formula, system, method, remark, ¹¹⁵In nuclear quadrupole coupling constant (C_Q) [MHz], electric-field-gradient (EFG) asymmetry η
"a-InGaZnO4 (low density, 5.53 g/cc)", "In atom (bonded to 6 O at 2.08 to 2.36 Å), pristine, quenched model 8", r2SCAN, "such values missed their lab check, which had only other elements; a learned potential made the glass", -155, 0.56